Simulation summary

At the r²SCAN+rVV10 level, C16H6N4O4 (space group P21, #4) shows an electron DOS mass m_de of 4.2 m0, a 300 K effective density of conduction-band states N_C of 2.2e+20 cm^-3, a ΔE to next CB of 0.00 eV, a m_h* of 7.0 m0, a valence-band density-of-states effective mass of 7.4 m0 and an effective density of states in the valence band at 300 K of 5e+20 cm^-3.
At the r²SCAN+rVV10 level, BaAu2SiS4 (space group I222, #23) shows an electron DOS mass m_de of 0.34 m0, a 300 K effective density of conduction-band states N_C of 4.9e+18 cm^-3, a ΔE to next CB of 1.82 eV, a m_h* of 0.47 m0, a valence-band density-of-states effective mass of 0.58 m0 and an effective density of states in the valence band at 300 K of 1.1e+19 cm^-3.